Calculated properties

DFT-HSE06 predicts that O_C-C_Si in 3C-SiC (3C polytype, charge +1, spin 1/2, about C3v symmetry, nucleus: C with 3 C at 1.56 Å, part of the defect and with the most spin) has a ¹³C Fermi contact term a of 78.2 MHz, a b(¹³C) (where A∥ = a + 2b) of 46.6 MHz, a net unpaired spin inside the atomic Voronoi polyhedron of 0.444 electrons, a Ns↑ − Ns↓ in the atom's PAW sphere of 0.020 electrons and a spin-up minus spin-down p occupation in the atom's PAW sphere of 0.253 electrons.